| Compound | Space group | Case | Method | Remark | Result |
|---|---|---|---|---|---|
| AuAl2 | Fm-3m | Zn diffusion by exchange with a vacancy, on the Al sublattice, in a pair with one Al vacancy | optB86b-vdW on r2SCAN geometries | not checked against measurements; activation energies built on it missed their lab check | 3D migration barrier 0.94 eV; highest transition-state energy among the impurity hops, referenced to the ground-state impurity–vacancy complex 0.73 eV |
| Ti3SiC2 | P63/mmc | Ta diffusion by exchange with a vacancy, from substitutional Ta on the Si sublattice plus an Si vacancy, the most stable pair having Ta on an Ti site | PBEsol on r2SCAN geometries | not checked against measurements; activation energies built on it missed their lab check | migration barrier within the (001) plane 1.10 eV; highest transition-state energy among the impurity hops, referenced to the ground-state impurity–vacancy complex 1.10 eV |
| NiSi2 | Fm-3m | Ga diffusion by exchange with a vacancy, on the Si sublattice, in a pair with one Si vacancy | optB86b-vdW on r2SCAN geometries | not checked against measurements; an upper bound; activation energies built on it missed their lab check | 3D migration barrier 1.16 eV; highest transition-state energy among the impurity hops, referenced to the ground-state impurity–vacancy complex 0.61 eV |
| MoP | P-6m2 | Cd_i diffusion | PBEsol on r2SCAN geometries | not checked against measurements | migration barrier within the (001) plane 1.21 eV; 3D migration barrier 2.36 eV; solution energy at the highest saddle point, relative to bulk Cd 9.07 eV; relative energy of the true interstitial configuration, referenced to the most stable configuration with the atom on a host site 1.00 eV; direct interstitial hopping barrier (no intermediate substitutional configuration) 1.36 eV |
| TiB2 | P6/mmm | Cr migration by the interstitial mechanism | PBEsol on r2SCAN geometries | not checked against measurements | migration barrier within the (001) plane 0.65 eV; 3D migration barrier 2.33 eV |
| TiAlN2 | I41/amd | Rh_i diffusion, ordered alloy | PBEsol on r2SCAN geometries | not checked against measurements | migration energy along [100] 1.73 eV; 3D migration barrier 1.86 eV; solution energy at the highest saddle point, relative to bulk Rh 10.00 eV |
| diffusion of the pair of substitutional Cu and a vacancy on Ti sites along the Σ3 (111)[1-10] symmetric tilt grain boundary in rock-salt TiN | - | - | RPBE | not checked against measurements | migration barrier along [1-10] 2.80 eV; migration barrier along [11-2] 2.80 eV; minimum migration barrier over directions, relative to the bulk value 0.18 eV; migration barrier in the easiest direction minus the bulk's, plus the segregation energy 0.33 eV |
| Mo3Al | Pm-3n | Ag diffusion by exchange with a vacancy, on the Mo sublattice, in a pair with one Mo vacancy | optB86b-vdW on r2SCAN geometries | not checked against measurements; an upper bound; activation energies built on it missed their lab check | migration energy along [010] 3.56 eV; upper bound on the barrier to 3D long-range migration, Em 4.05 eV; highest transition-state energy among the impurity hops, referenced to the ground-state impurity–vacancy complex 2.37 eV |
| ScAl | Pm-3m | Ta diffusion by exchange with a vacancy, on the Al sublattice, in a pair with one Al vacancy | r2SCAN meta-GGA | not checked against measurements; the whole cell distorts, so it may depend on the cell's size; an upper bound; activation energies built on it missed their lab check | 3D migration barrier 2.90 eV; highest transition-state energy among the impurity hops, referenced to the ground-state impurity–vacancy complex 2.36 eV |
| Ag | Fm-3m | Ti diffusion by exchange with a vacancy, on the Ag sublattice, in a pair with one Ag vacancy | PBEsol on r2SCAN geometries | not checked against measurements | 3D migration barrier 0.97 eV; highest transition-state energy among the impurity hops, referenced to the ground-state impurity–vacancy complex 0.97 eV; Eb(solute–vacancy), with Eb > 0 for attraction -0.03 eV |
| rutile SnO2 | - | interstitial vanadium diffusion, path: the lowest for long-range travel along one line, charge +4 | DFT (PBEsol) | not checked against measurements | Em 0.53 eV; migration volume (positive if pressure raises the barrier) 3.7 Å³ |
| diffusion of the pair of substitutional S and a vacancy on Cu sites along the (211) twin boundary in θ-CuAl2 | - | - | RPBE | not checked against measurements; the defect's lowest form includes an antisite, and might come apart; a path might leave an antisite behind; a lower path may exist | migration barrier along [01-1] 1.17 eV; in-plane migration barrier perpendicular to [01-1] 1.17 eV; minimum migration barrier over directions, relative to the bulk value 0.11 eV; migration barrier in the easiest direction minus the bulk's, plus the segregation energy -0.62 eV |